First-principles data

H_i near the Al₂O₃/InP(001) interface with In termination, 4.4 Å into the amorphous Al2O3 from interface 1, the upper cation-terminated (001) face of InP against Al2O3, bonded to 1 O at charge +1, bonded to 2 Al at charge -1 by hybrid DFT (HSE06) (remark: one site in one model) -> total spin moment in charge state 0 1 μB, net atomic charge on the H atom from IAO population analysis, charge state 0 0.05 e, largest atomic Hirshfeld spin population, on H, charge state 0 0.75 μB
intermediate state in Si-O bond cleavage by F⁻(aq) in SiO₂ modeled as the cluster Si(OH)₃-OSi(OH)₂F, 3 further explicit waters, etchant at 1 mol/L, associative path; at this point: adduct by ωB97M-V/SMD//B3LYP-D4 -> Wiberg bond index (WBI) for the Si-O bond to the departing group 0.55, net atomic charge of the silicon centre from intrinsic atomic orbitals 1.91 e, IAO charge on the leaving O -1.04 e, Wiberg bond index of the newly formed Si–F bond 0.47
atomic H adsorbed on Ru(10-15) precovered with 1.2 cymene per nm², 1.69 nm² cell, cymene: p-cymene by r²SCAN+rVV10//rev-vdW-DF2 (remark: the same calculation in rev-vdW-DF2 missed its lab check on clean surfaces) -> ΔE_form, H₂(g) reference -1.08 eV
third intermediate in the aqueous cleavage of the Zr-O bond of Zr(OH)3-OSi(OH)3 (a cluster model of a silicate of Zr) by H2O2 (keeping its O-O bond), 3 further explicit waters, etchant at 1 mol/L, a path on which the metal first binds the new group; at this point: with the bond whole and a new group other than water on the metal by B3LYP-D4/C-PCM -> Zr–O distance to the leaving group 2.065 Å
rhombohedral bismuth telluride, Si_Bi defect by hybrid DFT (HSE06) (remark: spin-orbit coupling matters here, and is left out; this method missed its lab check) -> (-/+) level relative to the valence band maximum 0.39 eV, (-/+) level's depth below the conduction band minimum 0.47 eV
non-crystalline HfO₂ carrying 6.7 OH per nm² of surface, surface O atom (bonded to 2 H and Hf; donating 2 H bonds to Cl; 0.2 Å above the adsorbate-free surface's top heavy atom) beside intact adsorbed WCl6, coverage 0.84 per nm² by r²SCAN+rVV10 (remark: one small patch, and a learned potential made the glass; at best metastable, as a reacted form is lower; a bond of the surface opens) -> shortest O–H bond 0.99 Å, longest O-H bond distance 1.00 Å, internuclear distance of the oxygen-hafnium bond 2.16 Å, shortest donated H···Cl hydrogen-bond length 1.97 Å
a-Ga₂O₃, Ga atom (bonded to 4 O at 1.81 to 1.93 Å), defect-free, quenched sample 5 by DFT (r2SCAN) (remark: such values missed their lab check; a learned potential made the glass) -> ⁷¹Ga NMR quadrupolar coupling parameter C_Q 30.8 MHz, η (EFG) 0.35
Ga-Zn-O in the amorphous phase (Ga:Zn at. ratio 1:2), Zn atom (bonded to 4 O at 1.90 to 2.09 Å), defect-free, quenched sample 5 by HSE06 on r²SCAN geometries (remark: such values missed their lab check; a learned potential made the glass) -> QCC C_Q for Zn-67 26.9 MHz
aqueous conversion of [Mn(C2H8N2)(OH)(H2O)2]⁺ (distorted trigonal bipyramidal, sextet, ligand bound by 2 amine N) to [Mn(C2H8N2)(OH)(H2O)]⁺ (tetrahedral, sextet, ligand bound by 2 amine N), balanced by liquid water; ligand, in any protonation state: ethylenediamine by ωB97M-V/SMD//B3LYP-D4 with no outer waters (remark: not checked against measurements) -> ΔG° at 25 °C 9.7 kJ/mol
chlorine substituted for silicon at the (114)[11̄0] symmetrical tilt grain boundary in C11b-structured MoSi₂, one solute atom per 0.81 nm² by DFT (r2SCAN) (remark: not checked against measurements; the fracture surfaces are metastable; the host has moments that may be an artifact) -> Δ(2γ_int) per solute atom in the Rice-Wang model, solute in the as-cleaved position (negative = embrittling) -3.76 eV, ΔW_sep (solute at its as-cleaved surface site) -0.74 J/m^2, segregation energy at the free surface without solute redistribution after cleavage, zero at a substitutional site in bulk MoSi₂ (negative = segregates) -5.85 eV
gaseous PH2(NiPr2), name: (diisopropylamino)phosphine by PBE0-D3(BJ)//ωB97X-D3(BJ) (remark: not checked against measurements) -> first vertical ionization energy 7.95 eV
antiparallel bilayer of CdI2-type PbBr2 midway between AbC AcB and AbC BaC stacking, sites lettered from the bottom, anions in capitals by rev-vdW-DF2 (remark: not checked against measurements; sensitive to the choice of valence shells) -> total energy relative to the AbC AcB stacking 20.31 meV per unit cell, interlayer separation measured between the facing planes of atoms 3.132 Å
monoclinic zirconia, Si_Zr-F_O complex, charge 0, spin 1/2, on the O site with 4 Zr at a mean 2.21 Å, about C1 symmetry, nucleus: F with 3 Zr at 2.21 to 2.33 Å and 1 O at 2.48 Å, part of the defect, 2.76 Å from the atom with the most spin by hybrid DFT (HSE06) (remark: this charge is never the stable one) -> Voronoi spin population of the atom 0.050 electrons, integrated s spin density inside the atomic PAW sphere 0.003 electrons, PAW-sphere p spin population of the atom 0.012 electrons
hexagonal gallium nitride, Mn_Ga-Ca_Ga complex, charge +1, spin 1, about Cs symmetry, nucleus: Ga with 4 N at 1.93 to 2.07 Å, 3.17 Å from the atom with the most spin by DD-PBE0 on HSE06 geometries (remark: the isotropic part lacks core polarization) -> ⁶⁹Ga isotropic hyperfine coupling 22.8 MHz, b(⁶⁹Ga) (axial hf term, A∥ = a + 2b) 1.62 MHz
metal-insulator-metal stack of monoclinic (010) ZrO₂ with (001) TiN electrodes and an additional oxygen dose of 5.5 × 10¹⁴ atoms/cm², Ti atom (bonded to 1 O at 1.83 Å, 4 N at 1.95 to 2.23 Å and 1 F at 2.36 Å; bonded to the added F; in the electrode's outer plane) at F on N's site (in the electrode's outer plane) in a stack by LAK ΔSCF on r²SCAN geometries (remark: atoms' shifts narrowly missed their lab check; one small model of the interface) -> ΔBE (Ti 2p, same atom, with defect minus without) -0.24 eV
wz-GaN:Sr,Si with 8.33% Sr and 8.33% Si as percentages of all cation sites, stress-free, one quasi-random Ga40Sr4Si4N48 cell, lowest unconstrained path found for polarization reversal in 48 formula units by r²SCAN+rVV10 (remark: not checked against measurements) -> ΔE_sw (switching barrier) 92.1 meV per formula unit